Calculated properties

[HSE06 on r2SCAN geometries] InGaZnO4 (amorphous, quench rate = 270 K/ps), O atom (bonded to 4 Zn at 1.95 to 2.02 Å), defect-free, quenched sample 3 (remark: such values missed their lab check; a learned potential made the glass): ¹⁷O quadrupole coupling constant (C_Q) = 2.33 MHz